Simulation summary

## Cr2NbSe6 [C2/m, No. 12]
r2SCAN results
N(E) within ~0.4 eV of E_F: 0.367 states/eV per atom
spin polarization around the Fermi energy: 43.64 %
maximum local spin moment: 2.854 Bohr magnetons

## Hf5K4O12 [P-3m1, No. 164], neutral K-site vacancy (V_K) (site 2 of 2), 42-atom cell
PBEsol results
remark: doubtful: the moment doesn't fit the electron count, so bands are partly filled on this k-mesh
net spin magnetic moment per cell: 0.739 Bohr magnetons
maximum local spin moment: 0.167 Bohr magnetons

## NiSi2 [I4/mmm], Mn substituting for Ni, under -0.75% of biaxial strain in the (001) plane, 1 in 8
LDA results
N(E) within ~0.4 eV of E_F: 0.236 states/eV per atom

## Zn2MgF6 [P-31m, No. 162], (10-10) slab, 13.3 Å film
r2SCAN+D4 results
surface energy γ: 0.95 J/m2

## NiMo2Ti3 [P4/mmm, No. 123]
PBEsol results
formation energy per atom: -0.21 eV atom⁻¹

## Sc9ZrAl2 [P4/mmm], Si substituting for Al, 1 in 4
r2SCAN results
N(E) within ~0.4 eV of E_F: 1.272 states/eV per atom

## Co8Rh [I4/mmm, No. 139]
PBEsol+SOC results
net magnetic moment μ: 1.52 μB per atom

## NbTiN2 [P2/m, No. 10]
r2SCAN results
a-axis lattice constant: 4.333 Å
unit-cell parameter b: 4.334 Å
c-axis length: 6.845 Å

## body-centered cubic tungsten, Ce at a substitutional site (Ce_W), 1 in 32
r2SCAN results
N(E) within ~0.4 eV of E_F: 0.452 states/eV per atom

## VMoW2Se8 [Pmm2, No. 25], neutral Se-site vacancy (v_Se) (site 4 of 4), 24-atom cell
v2-sregTM results
remark: doubtful: the cells may be in different spin or electronic states, so their differences needn't come from the stated change
N(E) within ~0.4 eV of E_F: 0.255 states/eV per atom

## HgSnS2 [R-3m, No. 166], (11-20) slab, 7.3 Å film
rMS-RPBEl results
remark: doubtful: it includes the strain energy of another functional's geometry
surface energy γ: 0.08 J/m2

## Pb6Se5Te [Pmmm, No. 47], Se-site As (As_Se) (site 2 of 3), 1 in 20
LDA results
calculated HOMO-LUMO energy gap ΔE_HL: 0.000 eV

## Ga4La3Cl [I4/mcm, No. 140], Cl-site S (S_Cl), 1 in 4
PBEsol results
N(E) within ~0.4 eV of E_F: 0.397 states/eV per atom

## Zn7CdS7Se [P3m1, No. 156], Se-site P (P_Se), 1 in 4
r2SCAN results
energy of substitution: 1.68 eV

## TlF [Pmmn], (010) surface, 4.4 Å film
PBEsol results
electron affinity: 2.44 eV

## BaPdMnGa [Cm]
PBEsol results
N(E) within ~0.4 eV of E_F: 0.690 states/eV per atom
spin polarization around the Fermi energy: -26.58 %
maximum local spin moment: 3.412 Bohr magnetons

## HgAu2O4 [I41/a, No. 88]
PBEsol results
effective mass of electrons: 0.35 m0

## Sn3InSe4 [P4/mmm, No. 123], (110) slab, 8.9 Å film
HSE06 results
calculated E_g: 0.00 eV

## In2AuNi2 [P4/mbm, No. 127], (100) slab, 6.9 Å film
HSE06 results
remark: doubtful: it includes the strain energy of another functional's geometry
surface energy γ: 1.40 J/m2

## Ga2IrO6, (010)-oriented slab, about 10 Å thick (on the ordered crystal's own axes)
r2SCAN results
N(E) within ~0.2 eV of E_F: 0.479 states/eV per atom

## Al7P2As5 [I-4m2, No. 119], neutral native P interstitial (P_i), 70-atom cell
PBEsol+D3(BJ) results
calculated HOMO-LUMO energy gap ΔE_HL: 0.339 eV

## Ga5InAsSb5 [P2, No. 3], neutral As on the Sb site (As_Sb) (site 2 of 3), 24-atom cell
optB88-vdW results
calculated HOMO-LUMO energy gap ΔE_HL: 0.000 eV

## Cd8S4SeTe3 [Cm, No. 8], Cd-site Ag (Ag_Cd) (site 4 of 8), 6.25% Ag
r2SCAN results
calculated largest eigenvalue gap in the neighborhood of the Fermi level: 0.688 eV
calculated HOMO-LUMO energy gap ΔE_HL: 0.000 eV

## Al5Ga [P-3m1, No. 164], Ga-site Pb (Pb_Ga), 1 in 4
PBEsol results
energy of substitution: 1.21 eV

## K2NiF4-type C2S, Si-site Se (Se_Si), 1 in 5
r2SCAN results
calculated largest eigenvalue gap in the neighborhood of the Fermi level: 4.027 eV
calculated HOMO-LUMO energy gap ΔE_HL: 4.027 eV

## Al2GaAsSb2 [Cm, No. 8], (010) slab, 8.5 Å film
WC results
calculated min. direct gap: 0.957 eV

## Rh2Ir7La3 [R-3m, No. 166]
MACE-MPA-0 (machine-learned potential) results
VRH shear modulus G: 54.82 GPa
modulus of elasticity (Hill average): 149.3 GPa
Poisson's ratio (Voigt–Reuss–Hill average): 0.362
longitudinal sound speed in the polycrystalline material: 4.176 km s⁻¹
isotropic aggregate V_S: 1.943 km s⁻¹
Θ_D (elastic): 245.2 K

## CrAl [Imma], (110) surface, 3.7 Å film
LDA results
remark: doubtful: it includes the strain energy of another functional's geometry
surface energy γ: 2.67 J/m2

## HgCd2SSe2 [P3m1, No. 156], Se-site As (As_Se) (next to 1 Cd and 3 Hg), 1 in 8
GAM results
energy of substitution: 1.37 eV

## Ga8P5As3 [P1, No. 1], neutral Ga-site vacancy (V_Ga) (site 1 of 8), 32-atom cell, from the pure elements
r2SCAN results
formation enthalpy: 4.63 eV

## chalcopyrite copper aluminium diselenide, Se-site C (C_Se), 3.12% C
LDA results
remark: doubtful
net spin magnetic moment per cell: 0.000 Bohr magnetons

## Ti2NbCN2 [I4/mmm]
PBEsol results
N(E) within ~0.4 eV of E_F: 0.373 states/eV per atom